Computed values

SrCdGe (space group Pnma), r2SCAN structure, axes b < a < c by r2SCAN + Boltzmann transport with a constant relaxation time (remark: this method missed its lab check on Hall coefficients for a constant mean free path; its Fermi surface is small, so slight doping could change this greatly; the mean Hall coefficient's sign depends on the scattering that is assumed) -> ordinary Hall coefficient R0 at 295 K in a weak field parallel to a (negative for electron-like carriers) -5.45 ×10⁻¹⁰ m³/C, ordinary RH at 295 K (H ∥ b, low-field limit, negative if electron-like) 22.2 ×10⁻¹⁰ m³/C, ordinary weak-field Hall coefficient at 295 K with the field along the c axis (negative for electron-like carriers) 6.40 ×10⁻¹⁰ m³/C, direction-averaged ordinary low-field Hall coefficient RH at 295 K (negative for electrons) 7.73 ×10⁻¹⁰ m³/C
CaPtIn2 (space group Cmcm), r2SCAN structure, axes a < c < b by HSE06 + Boltzmann transport with a constant relaxation time (remark: the same calculation in r2SCAN missed its lab check on Hall coefficients for a constant mean free path) -> ordinary Hall coefficient R0 at 295 K in a weak field parallel to a (negative for electron-like carriers) 0.336 ×10⁻¹⁰ m³/C, ordinary RH at 295 K (H ∥ b, low-field limit, negative if electron-like) 2.20 ×10⁻¹⁰ m³/C, ordinary weak-field Hall coefficient at 295 K with the field along the c axis (negative for electron-like carriers) 0.170 ×10⁻¹⁰ m³/C, direction-averaged ordinary low-field Hall coefficient RH at 295 K (negative for electrons) 0.901 ×10⁻¹⁰ m³/C
V3GeC (space group Cmcm), r2SCAN structure, axes a < c < b by r2SCAN + Boltzmann transport with a constant relaxation time (remark: this method missed its lab check on Hall coefficients for a constant mean free path; so anisotropic that a polycrystal's value can lie far from the mean) -> ordinary Hall coefficient R0 at 295 K in a weak field parallel to a (negative for electron-like carriers) -1.77 ×10⁻¹⁰ m³/C, ordinary RH at 295 K (H ∥ b, low-field limit, negative if electron-like) -0.543 ×10⁻¹⁰ m³/C, ordinary weak-field Hall coefficient at 295 K with the field along the c axis (negative for electron-like carriers) -7.69 ×10⁻¹⁰ m³/C, direction-averaged ordinary low-field Hall coefficient RH at 295 K (negative for electrons) -3.34 ×10⁻¹⁰ m³/C
HfNi4P2 (space group P4_2/mnm), r2SCAN structure by r2SCAN+SOC + Boltzmann transport with a constant relaxation time (remark: the same calculation in r2SCAN missed its lab check on Hall coefficients for a constant mean free path) -> ordinary Hall coefficient R0 at 295 K in a weak field parallel to a (negative for electron-like carriers) 1.37 ×10⁻¹⁰ m³/C, ordinary weak-field Hall coefficient at 295 K with the field along the c axis (negative for electron-like carriers) 2.64 ×10⁻¹⁰ m³/C, direction-averaged ordinary low-field Hall coefficient RH at 295 K (negative for electrons) 1.79 ×10⁻¹⁰ m³/C